Simulation summary

V7NbO8 (C2/m) was studied in r²SCAN+U, where its largest atomic moment equals 2.13 μB and its magnetisation equals 0.00 T.
Within r²SCAN+rVV10, HfFe2Se4 (P-1) is found to have a largest atomic moment of 3.17 μB and a magnetisation of 0.01 T.
Within r²SCAN, Fe13Mn3 (Amm2) is found to have a largest atomic moment of 3.53 μB, a magnetisation of 2.21 T, a size of the spin polarisation at Fermi level of 47 % and a lead of parallel spins over the best other order of -9 meV per magnetic atom.
Zn2CoSi (P21) was studied in r²SCAN (remark: the magnetic order is undecided), where its largest atomic moment equals 0.55 μB, its magnetisation equals 0.09 T, its size of the spin polarisation at Fermi level equals 1 % and its lead of parallel spins over the best other order equals 0.4 meV per magnetic atom.
Tc3La2O9 (Imma) was studied in HSE06, where its largest atomic moment equals 1.61 μB, its magnetisation equals 0.00 T and its lead of parallel spins over the best other order equals -293 meV per magnetic atom.
Within r²SCAN+rVV10, MoBiO3 (P1) (remark: the magnetic order is undecided) is found to have a largest atomic moment of 0.25 μB, a magnetisation of 0.01 T, a size of the spin polarisation at Fermi level of 11 % and a lead of parallel spins over the best other order of -1 meV per magnetic atom.
Within r²SCAN+U+rVV10, K4MnCl6 (potassium hexachloromanganate(II)) (R-3c) (remark: the magnetic order is undecided) is found to have a largest atomic moment of 4.51 μB, a magnetisation of 0.00 T and a lead of parallel spins over the best other order of 0.0 meV per magnetic atom.
Within r²SCAN, ScCrC2 (P63/mmc) is found to have a largest atomic moment of 1.20 μB, a magnetisation of 0.00 T, a size of the spin polarisation at Fermi level of 0.00 % and a lead of parallel spins over the best other order of -71 meV per magnetic atom.
Within r²SCAN, Pd4NiCa (P-6m2) is found to have a largest atomic moment of 0.97 μB, a magnetisation of 0.00 T, a size of the spin polarisation at Fermi level of 0.00 % and a lead of parallel spins over the best other order of -20 meV per magnetic atom.
Within r²SCAN, MoHf3Mg (P4/nmm) is found to have a largest atomic moment of 0.11 μB, a magnetisation of 0.03 T, a size of the spin polarisation at Fermi level of 3 % and a lead of parallel spins over the best other order of 4 meV per magnetic atom.
Within r²SCAN+rVV10, Ni2CoZrP (Pmma) (remark: the magnetic order is undecided) is found to have a largest atomic moment of 2.01 μB, a magnetisation of 0.00 T, a size of the spin polarisation at Fermi level of 0.00 % and a lead of parallel spins over the best other order of -1 meV per magnetic atom.
ZrCr2NiO6 (Ibca) was studied in r²SCAN+U, where its largest atomic moment equals 2.46 μB, its magnetisation equals 0.43 T and its lead of parallel spins over the best other order equals -28 meV per magnetic atom.
Ni3NbSe5 (P3m1) was studied in r²SCAN+rVV10 (remark: the magnetic order is undecided), where its largest atomic moment equals 1.06 μB, its magnetisation equals 0.00 T and its size of the spin polarisation at Fermi level equals 0.00 %.
TiNiSiO5 (C2/m) was studied in r²SCAN+U, where its largest atomic moment equals 1.68 μB, its magnetisation equals 0.00 T and its lead of parallel spins over the best other order equals -1 meV per magnetic atom.
Within r²SCAN, SrCoSb2S5 (P-1) is found to have a largest atomic moment of 2.28 μB, a magnetisation of 0.00 T and a lead of parallel spins over the best other order of -56.2 meV per magnetic atom.
Within r²SCAN, B2 cobalt aluminide (Pm-3m) is found to have a largest atomic moment of 0.59 μB, a magnetisation of 0.00 T, a size of the spin polarisation at Fermi level of 0.00 % and a lead of parallel spins over the best other order of -21.2 meV per magnetic atom.
Experiment gives CoF3 (R-3c) an ordered moment of 4.4 μB (for Co, 4.2 K). CoF3 (cobalt trifluoride) (C2/m) was studied in r²SCAN+U, where its largest atomic moment equals 3.10 μB, its magnetisation equals 0.00 T and its lead of parallel spins over the best other order equals -158 meV per magnetic atom.
Within r²SCAN+rVV10, CrRuTe3 (C2/m) (remark: the magnetic order is undecided) is found to have a largest atomic moment of 2.99 μB, a magnetisation of 0.25 T, a size of the spin polarisation at Fermi level of 39 % and a lead of parallel spins over the best other order of 0.0 meV per magnetic atom.
VRuAlO5 (P4/nmm) was studied in r²SCAN+U, where its largest atomic moment equals 1.07 μB and its magnetisation equals 0.00 T.
Within r²SCAN, Zn2Ag2O5 (P1) is found to have a largest atomic moment of 0.57 μB, a magnetisation of 0.00 T and a size of the spin polarisation at Fermi level of 0.00 %.
Cr3SrSi (P4/nmm) was studied in r²SCAN, where its largest atomic moment equals 2.99 μB and its magnetisation equals 0.00 T.
Within r²SCAN, ZnCo2Si (P4/mmm) is found to have a largest atomic moment of 0.60 μB, a magnetisation of 0.00 T, a size of the spin polarisation at Fermi level of 0.00 % and a lead of parallel spins over the best other order of -17 meV per magnetic atom.
WRuO5 (Cc) was studied in r²SCAN+rVV10, where its largest atomic moment equals 0.97 μB and its magnetisation equals 0.00 T.
Within r²SCAN, Nb7O17 (C2/c) (remark: the magnetic order is undecided) is found to have a largest atomic moment of 0.23 μB, a magnetisation of 0.04 T and a size of the spin polarisation at Fermi level of 63 %.
Within r²SCAN, AlCo2Pr2 (C2/c) (remark: 4f moments left out) is found to have a largest atomic moment of 1.25 μB, a magnetisation of 0.00 T, a size of the spin polarisation at Fermi level of 0.00 % and a lead of parallel spins over the best other order of -24 meV per magnetic atom.
Rh2Mn3Li2O10 (I41) was studied in r²SCAN+U (remark: the magnetic order is undecided), where its largest atomic moment equals 2.69 μB, its magnetisation equals 0.59 T and its lead of parallel spins over the best other order equals 0.0 meV per magnetic atom.
GeVO3 (R-3) was studied in r²SCAN+U, where its largest atomic moment equals 2.17 μB, its magnetisation equals 0.00 T and its lead of parallel spins over the best other order equals -224 meV per magnetic atom.
Within r²SCAN, ZnCo (P-6m2) is found to have a largest atomic moment of 1.90 μB, a magnetisation of 0.86 T, a size of the spin polarisation at Fermi level of 56 % and a lead of parallel spins over the best other order of 12.7 meV per magnetic atom.
Within r²SCAN, MnHf5Sb2 (I4/mcm) (remark: the magnetic order is undecided) is found to have a largest atomic moment of 2.62 μB, a magnetisation of 0.13 T, a size of the spin polarisation at Fermi level of 29 % and a lead of parallel spins over the best other order of 2 meV per magnetic atom.
MoCrF7 (C2) was studied in HSE06+D3, where its largest atomic moment equals 2.43 μB, its magnetisation equals 0.00 T and its lead of parallel spins over the best other order equals -11 meV per magnetic atom.
Mn4SrRb2P4 (Amm2) was studied in r²SCAN+rVV10, where its largest atomic moment equals 3.80 μB, its magnetisation equals 0.00 T and its lead of parallel spins over the best other order equals -485 meV per magnetic atom.
Within r²SCAN, FeSb (iron monoantimonide) (Pbcm) is found to have a largest atomic moment of 2.52 μB, a magnetisation of 0.00 T, a size of the spin polarisation at Fermi level of 0.00 % and a lead of parallel spins over the best other order of -60.4 meV per magnetic atom.